Formula & Symmetry & System & Functional & Result & experimental value \\
\hline
GeO2 & Pa-3 & - & HSE06, with r2SCAN's spin-orbit correction & calculated absorber energy bandgap (E$_{g}$) in the photodiode 3.05 eV & - \\
mazorite (barium phosphate) & - & - & r2SCAN+rVV10 & heat of formation -3.22 eV per atom & formation enthalpy = -992 kcal/mol (298 K) \\
LiTi$_{2}$O$_{4}$ spinel & - & - & r2SCAN, for the best-conducting or the mean polarisation & lowest plasmon energy (best-conducting or mean polarization) 1.57 eV & - \\
MgZnS$_{2}$ & Pmn2$_{1}$ & - & r2SCAN+rVV10 & heat of formation -1.29 eV per atom & - \\
Ag$_{2}$MgGeO$_{4}$ & I-4 & - & GLLB-SC & calculated offset of the lowest direct bandgap above the fundamental bandgap with the GLLB-SC functional 0.19 eV & - \\
Hf$_{6}$O & R-3 & (2-1-13)-oriented surface & DFT (r2SCAN) & surface energy per unit area 2.13 J/m² & - \\
3C-silver & - & - & DFT (r2SCAN) & minimum over directions of the phonon-limited resistivity ρ at 300 K (r2SCAN, with SOC correction if any) 1.78 μΩ·cm & - \\
Fe$_{5}$Co$_{2}$ & R-3m & - & DFT (r2SCAN) & largest site-resolved magnetic moment 3.00 μ_B; saturation magnetization 2.50 T; absolute spin polarisation at the Fermi level 6 %; E(lowest non-FM order) − E(FM) 200 meV per magnetic atom & - \\